Calculated properties

Calculations on Li2PbPdCl8 (space group P-1, triclinic) with r2SCAN+rVV10 yield a shortest Pd–Cl distance of 2.32 Å, a shortest Li–Cl distance of 2.35 Å and a shortest Pb–Cl distance of 2.85 Å.
With r²SCAN, we obtain for KSc(SeO3)2 (space group Pnma, orthorhombic) a shortest Se–O distance of 1.69 Å, a shortest Sc–O distance of 2.06 Å and a shortest K–O distance of 2.78 Å.
With r²SCAN, we obtain for Y3Mn2Ni7 (space group R-3m, rhombohedral) a shortest Mn–Ni distance of 2.46 Å, a nearest-neighbour Ni–Ni distance of 2.49 Å, a shortest Y–Ni distance of 2.88 Å and a shortest Y–Mn distance of 2.93 Å.
With r²SCAN, we obtain for LaRhIrGe2 (space group P4/nmm) a shortest Ir–Ge distance of 2.47 Å, a shortest Rh–Ge distance of 2.51 Å and a shortest La–Ge distance of 3.27 Å.
With r²SCAN, we obtain for HfTi2Rh5 (space group Pbam, orthorhombic) a shortest Ti–Rh distance of 2.54 Å and a shortest Hf–Rh distance of 2.62 Å.
Calculations on Ti4GeC2Sb (space group P-6m2, hexagonal) with r²SCAN yield a shortest Ti–C distance of 2.14 Å, a shortest Ti–Ge distance of 2.74 Å and a shortest Ti–Sb distance of 2.88 Å.
With r²SCAN, we obtain for Tm2O3 (space group C2/m, monoclinic) a shortest Tm–O distance of 2.14 Å.
Calculations on SrLaCuTe3 (space group P21/m, monoclinic) with r2SCAN+rVV10 yield a shortest Cu–Te distance of 2.64 Å, a shortest La–Te distance of 3.13 Å and a shortest Sr–Te distance of 3.35 Å.
Calculations on Ba11Bi10 (space group I4/mmm) with r2SCAN+rVV10 yield a nearest-neighbour Bi–Bi distance of 3.11 Å and a shortest Ba–Bi distance of 3.38 Å.
With r2SCAN+rVV10, we obtain for LiBaPuSe3 (space group Cmcm, orthorhombic) a shortest Li–Se distance of 2.52 Å, a shortest Pu–Se distance of 2.89 Å and a shortest Ba–Se distance of 3.27 Å.
Calculations on K4U3O10 (space group Cmmm, orthorhombic) with r2SCAN+U yield a shortest U–O distance of 1.95 Å and a shortest K–O distance of 2.65 Å.
With r2SCAN+rVV10, we obtain for C9H21Bi (space group Pc, monoclinic) a shortest C–H distance of 1.09 Å and a shortest C–Bi distance of 2.30 Å.
Calculations on LaCoSiN (space group P4/nmm) with r²SCAN yield a shortest Si–N distance of 1.78 Å, a shortest Co–Si distance of 2.25 Å and a shortest La–N distance of 2.50 Å.
With r²SCAN, we obtain for La2Au6Si3 (space group P-62m, hexagonal) a shortest Au–Si distance of 2.44 Å and a shortest La–Au distance of 3.14 Å.
With r2SCAN+rVV10, we obtain for CuV4Te8 (space group F-43m, cubic) a shortest Cu–Te distance of 2.54 Å and a shortest V–Te distance of 2.65 Å.
With r2SCAN+U, we obtain for K6MnF12 (space group R-3, rhombohedral) a shortest Mn–F distance of 1.82 Å, a nearest-neighbour F–F distance of 2.33 Å and a shortest K–F distance of 2.56 Å.